Calculated properties

compound & space group & system & functional & result \\
\hline
PbCd3S4 & Pm, monoclinic & - & DFT (r2SCAN) & CBM effective mass 0.31 m_e \\
Ti4Al3 & P6/mmm, hexagonal & [11-20] axis strained uniaxially by +2% & DFT (LDA) & calculated band-gap energy 0.00 eV \\